[DFT-HSE06] ScRhIn5 (P4/mmm, #123), neutral missing rhodium atom, pure-element reservoirs, 28-atom supercell (remark: doubtful: it includes the strain energy of another functional's geometry): E_f = 2.15 eV
[MGGAC] HfTi3Cr3N7 (I4mm, #107), substitutional oxygen impurity at the nitrogen site (site 6 of 7), 14.3% O-doped (remark: not the ground state): density of states within about 0.4 eV of the Fermi energy = 0.360 states/eV per atom, spin polarisation near the Fermi level = 10.48 %, total spin magnetic moment of the cell = 8.579 μB, maximum local spin moment = 3.335 μB
[DFT-r2SCAN] Pb3SnO6 (11-20) surface (R-3, #148), thickness t = 5.9 Å: electron affinity (EA) = 3.71 eV
[OFR2] W3MoGe2Si6 (C2/m), Ga substituting for Si (next to 3 Mo, 5 Si and 2 W), 1 in 18: density of states within about 0.4 eV of the Fermi energy = 0.192 states/eV per atom
[DFT-PBEsol] Ta5Nb2Co6 (R-3m), (10-11) surface, 8.4 Å film: surface energy γ = 3.24 J/m2
[PET-OMat-S (machine-learned potential)] Ti6C3N2 (C2/m) (remark: without LO-TO splitting): highest optical phonon frequency at Γ = 726 cm-1
[DFT-HSE06] ZrPd2In, (110) film, about 9 Å thick, with Cd for the outermost In: vacuum work function = 3.96 eV
[DFT-r2SCAN] YScCu2Ga2 (P-3m1, #164): a-axis length = 4.260 Å, unit-cell parameter c = 6.781 Å, mass per unit volume = 6.237 g/cm3, average nearest-neighbour interatomic distance = 2.633 Å, smallest interatomic separation = 2.461 Å
[HISS] Ba2Mg4InGa3 (P-4m2, #115), substitutional thallium impurity at the indium site, 1 in every 4 substituted: density of states within about 0.4 eV of the Fermi energy = 0.511 states/eV per atom
[PBEsol+DMFT] FeCo2PdN (P2/m, #10), substitutional sulfur impurity at the nitrogen site, 1 in every 6 substituted: largest persistent d-electron local moment in the paramagnet = 2.365 μB, maximum instantaneous local moment of a d shell = 2.669 μB
[DFT-PBEsol] Hf2RuAu6 (C2/m): Debye temperature from elastic wave velocities = 231.6 K
[DFT-PBEsol] La3Y2LuO9 (P3m1), neutral O vacancy (next to 6 La), 45-atom cell, from the pure elements: E_f = 6.52 eV